Calculated properties

With DD-RSH-CAM, we obtain for Ir on the Mg site (IrMg) in Zn3MgSe4 in No. 215 (alloy with ordered site occupancies) (remark: a charge may not be stable) a highest stable charge q of 3 e.
With r2SCAN with HSE06 band edges, we obtain for Re on the Hf site (ReHf) in ZrHfO4 in No. 65 a highest stable charge q of 3 e.
Calculations on C on the P site (CP) in AlGa3P4 in No. 215 (alloy with ordered site occupancies) with DD-RSH-CAM (remark: this method missed its lab check) yield a highest stable charge q of 0.00 e and a lowest stable charge state of -1 e.
With hybrid DFT (HSE06), we obtain for a Mo interstitial defect (Mo(i)) in α-Bi2Te3 (remark: a lower state may be missing; a further charge may be stable; this method missed its lab check) a highest stable charge q of 3 e and a lowest stable charge state of 0.00 e.
Calculations on Ir on the Al site (IrAl) in YAG (Al5Y3O12) in No. 230 (Wyckoff 16a site, 6-fold coordinated by O, mean neighbour distance 1.92 Å) with DD-RSH-CAM (remark: a further charge may be stable; the carriers may be the host's own; a charge may not be stable) yield a highest stable charge q of 3 e and a lowest stable charge state of -4 e.
Calculations on an O interstitial defect (O(i)) in B1 PbS with hybrid DFT (HSE06) (remark: a further charge may be stable; a lower state may be missing; this method missed its lab check) yield a highest stable charge q of 0.00 e and a lowest stable charge state of -2 e.
With r2SCAN with HSE06 band edges, we obtain for a Cr interstitial defect (Cr(i)) in bixbyite Dy2O3 (remark: a lower state may be missing; a further charge may be stable; a charge may not be stable; the carriers may be the host's own) a highest stable charge q of 5 e.
With r2SCAN+rVV10 with HSE06 band edges, we obtain for Fe on the Pb site (FePb) in rock-salt PbSe (remark: this method missed its lab check) a highest stable charge q of 1 e and a lowest stable charge state of 0.00 e.
Calculations on K on the Si site (KSi) in zircon (ZrSiO4) with DD-RSH-CAM (remark: the carriers may be the host's own; a charge may not be stable) yield a highest stable charge q of 3 e.
With r2SCAN with HSE06 band edges, we obtain for Li on Ga's site in luzonite Ga3AlAs4 in P-43m (an ordered alloy) a highest stable charge q of 0.00 e and a lowest stable charge state of -2 e.
With DD-RSH-CAM, we obtain for Br on P's site in InAlP2 in P-4m2 (remark: a further charge may be stable) a highest stable charge q of 2 e and a lowest stable charge state of 0.00 e.
With hybrid DFT (HSE06), we obtain for a W interstitial defect (W(i)) in Al3InAs4 in No. 215 (alloy with ordered site occupancies) (remark: a lower state may be missing; a charge may not be stable; this method missed its lab check) a highest stable charge q of 3 e.
Calculations on Zr on the Ga site (ZrGa) in Al3GaP4 in No. 215 (alloy with ordered site occupancies) with r2SCAN with HSE06 band edges (remark: a further charge may be stable; this method missed its lab check) yield a highest stable charge q of 1 e and a lowest stable charge state of 0.00 e.
Calculations on Cd on the W site (CdW) in WO3 in No. 14 with DD-RSH-CAM (remark: the carriers may be the host's own; a charge may not be stable; a further charge may be stable) yield a highest stable charge q of 4 e.
With r2SCAN+rVV10 with HSE06 band edges, we obtain for Se on As's site in Al4Sb3As in P-43m (an ordered alloy) (remark: a further charge may be stable; this method missed its lab check) a highest stable charge q of 1 e and a lowest stable charge state of 0.00 e.
With r2SCAN with HSE06 band edges, we obtain for a Mo interstitial defect (Mo(i)) in Zn7MgSe8 in No. 216 (alloy with ordered site occupancies) (remark: a lower state may be missing; a further charge may be stable) a highest stable charge q of 3 e and a lowest stable charge state of 0.00 e.